First-principles data

We ran r²SCAN on ThCr2Si2-type Ir2YSi2 and found that its bulk modulus is 188 GPa. When GaV5C2 [Immm] is calculated with r²SCAN, the bulk modulus is 230 GPa. When RuRhO4 [Cmmm] is calculated with r²SCAN, the bulk modulus is 271 GPa. When ScTi3N4 [Cmmm] is calculated with r²SCAN, the bulk modulus is 274 GPa. When AgSbTe [C2/m] is calculated with r²SCAN+rVV10, the bulk modulus is 35 GPa. When PtHfGe [Pnma] (spin-paired calculation) is calculated with r²SCAN, the bulk modulus is 190 GPa. We ran r²SCAN on Ga2RuMn [P4/mmm] and found that its bulk modulus is 158 GPa. When okayamalite (Ca2SiB2O7) is calculated with r²SCAN, the bulk modulus is 155 GPa. When C6H8O2N3Cl [P2_1/c] is calculated with r²SCAN+D4, the bulk modulus is 12 GPa. We ran r²SCAN+rVV10 on Y2TeSe2 [Immm] and found that its bulk modulus is 44 GPa. We ran r²SCAN on TaTiSi [I4/mmm] and found that its bulk modulus is 183 GPa. We ran r²SCAN on Mo3Rb2O10 [C2/c] and found that its bulk modulus is 23 GPa. When SnHgCuAgTe4 [I-4] is calculated with r²SCAN+rVV10, the bulk modulus is 48 GPa. We ran r²SCAN+rVV10 on PbP2S6 [R3] and found that its bulk modulus is 23 GPa. We ran r²SCAN on Tm5Co2Ag [I4/mcm] and found that its bulk modulus is 63 GPa. When Cs2Cu3NiF10 [P-1] is calculated with r²SCAN+U, the bulk modulus is 46 GPa.